| Compound | Space group | Theory | Length of lattice vector a [Å] | Cell parameter along the c axis [Å] | Crystal density [g/cc] | avg. NN distance rNN [Å] | min. C–1NN distance [Å] | Longest C–neighbour distance in the first coordination sphere [Å] |
|---|---|---|---|---|---|---|---|---|
| C1 Hf2 N4 Ti3 | I4mm, No. 107 | PBEsol | 3.083 | 21.84 | 9.095 | 2.110 | 2.092 | 2.191 |